Calculated properties

Within PBEsol, rhombohedral Co<sub>5</sub>Ir<sub>2</sub> [R-3m] is found to have a spin polarisation near the Fermi level of -25.07 % and a largest spin moment on one atom of 1.711 μB.
hexagonal Ni<sub>7</sub>V [P-6m2] (constrained to the HfNi<sub>7</sub> lattice) was studied in PBEsol (remark: doubtful), where its spin polarisation near the Fermi level equals -22.26 %.